- hexagonal close-packed iridium, (0001)-oriented surface, 6.7 Å film: vdW-DF-C09 work function 5.41 eV [observed: Ir (fcc, Fm-3m): work function = 5.27 eV (298 K)]
- Bi$_{2}$Sb$_{2}$SeS$_{5}$, sheet: revPBE+D3(BJ) (remark: doubtful) electron affinity χ 5.17 eV
- CaZrO3 in P3m1: MACE-MPA-0 (machine-learned potential) frequency of the lowest Γ-point optical mode (negative values denote imaginary frequencies) 154.2 cm^-1
- Al$_{2}$PAs in R3m, rhombohedral: HSE06@PBE calculated E$_{gap}$ 2.10 eV
- tin disulfide (SnS$_{2}$) in I-42d, tetragonal, (1 1 0)-oriented surface, 8.7 Å film: DFT (PBE) average nearest-neighbor distance 2.364 angstrom, geometric slab thickness excluding atomic radii 8.489 angstrom, closest atom–atom distance 2.229 angstrom
- 1T-tantalum disulfide in P-3m1, trigonal, sheet, 4 layers: SCAN calculated E$_{gap}$ 0.00 eV
- chalcostibite copper antimony disulfide, (1 0 0)-oriented surface, 9.0 Å film: HSE06 hybrid DFT ionization potential 5.63 eV [observed: CuSbS2 (Pnma): ionisation energy = 4.98 eV (surface cleaned in vacuo, no thermal treatment, Sb- and S-rich surface, XPS)]
- silver subfluoride (Ag$_{2}$F), (11-20)-oriented surface, 5.9 Å film: DFT (PBE) DOS near E$_{F}$ (about ±0.2 eV) 0.132 states/eV per atom
- HgMgI$_{4}$ in P2$_{1}$/m, monoclinic, sheet, 2 layers: HSE06@PBE calculated E$_{gap}$ 2.71 eV
- GeSi$_{3}$C$_{3}$Sn in P3m1, trigonal, point defect Sb$_{\mathrm{Ge}}$, 1 in 4: SevenNet-0 (machine-learned potential) ΔE$_{sub}$ 0.15 eV
- SnTiS$_{4}$ in I-4, tetragonal, neutral point defect Ti$_{\mathrm{Sn}}$, 30-atom cell, from the pure elements: r2SCAN meta-GGA defect formation enthalpy ΔH$_{f}$ -2.58 eV
- AlTaTe4 in P2/m, sheet, 1 layer: r2SCAN meta-GGA calculated E$_{gap}$ 0.00 eV
- MoSSe in P3m1, trigonal, neutral point defect V$_{\mathrm{Mo}}$ (site 1 of 4), 36-atom cell: PBE+D3(BJ) average outward displacement of the defect's nearest neighbors 0.008 angstrom, maximum change in position of a host atom 0.189 angstrom
- BiSi2TaO8 in I-4m2, (100) surface, 3.4 Å film: DFT (PBE) average nearest-neighbor distance 1.722 angstrom, geometric slab thickness excluding atomic radii 2.595 angstrom, closest atom–atom distance 1.622 angstrom
- SnGeO$_{2}$, sheet: BLYP electron affinity χ 2.49 eV
- AlGaP$_{2}$ in R3m, rhombohedral: PBE+D3(BJ) Voigt–Reuss–Hill shear modulus 50.69 GPa, Young's modulus (Voigt–Reuss–Hill average) 127.2 GPa, elastic modulus C$_{11}$ 164.9 GPa, elastic modulus C$_{12}$ 52.44 GPa, elastic modulus C$_{13}$ 43.55 GPa, elastic modulus C$_{33}$ 169.4 GPa
- bismuth telluride (Bi$_{2}$Te$_{3}$) in R-3m, rhombohedral, sheet, 2 layers: PBE+rVV10L ionization potential 5.08 eV [observed: Bi2Te3 (R-3m): ionisation energy = 5.3 eV (photoemission threshold)]
- NbSiAs, (100) film, about 10 Å thick, with Sn for the outermost As: DFT (PBE) DOS near E$_{F}$ (about ±0.2 eV) 0.502 states/eV per atom
- SrCaCu2O4 in P4/mmm, neutral Ca-on-Sr antisite, 32-atom cell, from the pure elements: DFT (PBE) defect formation enthalpy ΔH$_{f}$ -0.15 eV
- BiCuSeO in P4/nmm, (100) surface, 7.9 Å film: DFT (PBE) ionization potential 4.27 eV
- GaInP$_{2}$ in Cm, monoclinic, neutral point defect P$_{\mathrm{i}}$, 36-atom cell: DFT (PBE) maximum change in position of a host atom 1.226 angstrom
- NbW2Mo in P2/m, under +1% of biaxial strain in the (001) plane (on the ordered crystal's own axes): DFT (PBE) DOS near E$_{F}$ (about ±0.4 eV) 0.453 states/eV per atom
- InGaAl2Sb4 in Cm, (010) surface, 6.6 Å film: PBE+D3 electron affinity χ 4.56 eV
- TiRuNiAl in P4mm: DFT (PBEsol) elastic modulus C$_{13}$ 125.0 GPa, elastic modulus C$_{33}$ 345.8 GPa, elastic modulus C$_{44}$ 89.64 GPa, Poisson's ratio (Voigt–Reuss–Hill average) 0.291, speed of sound (longitudinal, polycrystalline) 6.653 km s⁻¹, polycrystalline transverse sound velocity 3.614 km s⁻¹